First-principles data

Ir$_4$PtCu in Amm2, no. 38 by r2SCAN -> electronic density of states near the Fermi level (within about 0.4 eV) 1.168 states/eV per atom
HfZrNbN$_3$ in P$\bar{6}$m2, no. 187 by r2SCAN -> electronic density of states near the Fermi level (within about 0.4 eV) 0.226 states/eV per atom
Ta$_3$Nb$_{13}$ in Amm2, no. 38 by HSE06 -> electronic density of states near the Fermi level (within about 0.4 eV) 1.153 states/eV per atom
MgNiZn11 in P-1, neutral O interstitial, 26-atom cell by AM05 -> electronic density of states near the Fermi level (within about 0.4 eV) 0.278 states/eV per atom
Ta$_9$MoNb$_2$C$_6$ in Cm, no. 8, close pair by r2SCAN -> electronic density of states near the Fermi level (within about 0.4 eV) 0.314 states/eV per atom
La$_4$BiAsSe$_2$ in P2/m, no. 10 by LAK -> electronic density of states near the Fermi level (within about 0.4 eV) 0.420 states/eV per atom
Zr$_4$SnC$_2$Se in P$\bar{6}$m2, no. 187, Se$_{C}$ (q = 0), 32-atom cell by r2SCAN (remark: doubtful) -> electronic density of states near the Fermi level (within about 0.4 eV) 0.313 states/eV per atom
BaScB$_2$O$_6$ in R$\bar{3}$, no. 148, V$_{Ba}$ (q = 0), 40-atom cell by PBEsol -> electronic density of states near the Fermi level (within about 0.4 eV) 0.535 states/eV per atom
Sc$_2$WBiO$_8$ in Cmmm, no. 65, V$_{Sc}$ (q = 0), 24-atom cell by HSE06 -> electronic density of states near the Fermi level (within about 0.4 eV) 0.316 states/eV per atom
ZrIrP in Pnma, S substituting for P, 1 in 8 by HSE06 -> electronic density of states near the Fermi level (within about 0.4 eV) 0.204 states/eV per atom
BaMn2PAs in I4mm, Ga substituting for Mn, 1 in 10 by r2SCAN (remark: doubtful: the cells may be in different spin or electronic states, so their differences needn't come from the stated change) -> electronic density of states near the Fermi level (within about 0.4 eV) 0.508 states/eV per atom
Hf$_2$Ta$_3$Mo$_3$C$_8$ in P1, no. 1, V$_{Mo}$ (q = 0) (site 1 of 3), 32-atom cell by PBEsol (remark: doubtful: the cells may differ in a second way, such as a distortion that only some of them made, so their differences needn't come from the stated change) -> electronic density of states near the Fermi level (within about 0.4 eV) 0.307 states/eV per atom
MgSc$_4$C$_2$S in P$\bar{6}$m2, no. 187 by r2SCAN+rVV10 -> electronic density of states near the Fermi level (within about 0.4 eV) 0.458 states/eV per atom
SnGe4 in Cm by mBEEF -> electronic density of states near the Fermi level (within about 0.4 eV) 0.031 states/eV per atom
HfTe$_2$ in P6$_3$mc, no. 186, Ta$_{Hf}$, 1 in 8 by LDA (remark: doubtful) -> electronic density of states near the Fermi level (within about 0.4 eV) 0.311 states/eV per atom
Co$_2$Al$_5$ in P6$_3$/mmc, no. 194, Pb$_{Co}$ (12-fold site), 1 in 8 by r2SCAN+rVV10 -> electronic density of states near the Fermi level (within about 0.4 eV) 0.362 states/eV per atom
MnPdCu$_4$ in F$\bar{4}$3m, no. 216 by HSE03 -> electronic density of states near the Fermi level (within about 0.4 eV) 0.302 states/eV per atom, near-E$_F$ spin polarization -8.01 %, maximum local spin moment 4.538 Bohr magnetons
Nb$_2$Mn$_3$Pt in R$\bar{3}$m, no. 166, Pd$_{Pt}$, 1 in 4 by HSEsol -> electronic density of states near the Fermi level (within about 0.4 eV) 0.551 states/eV per atom
YScSe$_2$ in P4/mmm, no. 123 by HLE17 -> electronic density of states near the Fermi level (within about 0.4 eV) 0.756 states/eV per atom
L12 TaIr$_3$ by TM -> electronic density of states near the Fermi level (within about 0.4 eV) 0.374 states/eV per atom
SrMg$_2$Ir$_4$Si$_4$ in I$\bar{4}$2m, no. 121 by r2SCAN -> electronic density of states near the Fermi level (within about 0.4 eV) 0.365 states/eV per atom
Cu$_2$NiAg$_3$Al$_2$ in Pm, no. 6 by r2SCAN -> electronic density of states near the Fermi level (within about 0.4 eV) 0.348 states/eV per atom, energy relative to the composition-weighted average of Cu$_3$Ag$_3$Al$_2$ and Ni$_3$Ag$_3$Al$_2$ in their Pmm2 forms -6.998 meV per atom
Ag$_3$ZnIn$_8$ in Pm$\bar{3}$m, no. 221 by TASK -> electronic density of states near the Fermi level (within about 0.4 eV) 0.355 states/eV per atom
Hf$_3$Ti$_4$N$_7$ in R3m, no. 160, O$_{N}$ (site 1 of 7), 4.76% O by HISS (remark: doubtful: this method may have relaxed the cell to another structure than the given one) -> electronic density of states near the Fermi level (within about 0.4 eV) 0.247 states/eV per atom
Heusler ScPd2In in Fm-3m, Au substituting for Pd, 1 in 16 by PBEsol -> electronic density of states near the Fermi level (within about 0.4 eV) 0.508 states/eV per atom
Ca2Ir3RhP4 in C222, As substituting for P (site 1 of 3), 1 in 12 by r2SCAN+SOC -> electronic density of states near the Fermi level (within about 0.4 eV) 0.405 states/eV per atom
Au5Sb3 in Pmm2 by optB88-vdW (remark: doubtful) -> electronic density of states near the Fermi level (within about 0.4 eV) 0.346 states/eV per atom
Sr$_2$CuO$_3$ in Immm, no. 71, Sc$_{Cu}$, 1 in 5 by r2SCAN (remark: doubtful: the average over energy may be far from the value at the Fermi level itself, and can even change the other way) -> electronic density of states near the Fermi level (within about 0.4 eV) 0.185 states/eV per atom
fluorite-type PtSn$_2$, Lu$_{Sn}$, 1 in 16 by PBEsol -> electronic density of states near the Fermi level (within about 0.4 eV) 0.357 states/eV per atom
TiTaW$_2$ in F$\bar{4}$3m, no. 216, O$_{i}$ (q = 0), 32-atom cell by HSE06 -> electronic density of states near the Fermi level (within about 0.4 eV) 0.764 states/eV per atom
HfTa$_3$Si$_2$ in Fmm2, no. 42, V$_{Ta}$ (q = 0) (next to 3 Hf, 4 Si and 8 Ta), 36-atom cell by HSE06 -> electronic density of states near the Fermi level (within about 0.4 eV) 0.418 states/eV per atom
ZrCo$_2$Zn in P4/mmm, no. 123 by HSE06 -> electronic density of states near the Fermi level (within about 0.4 eV) 0.200 states/eV per atom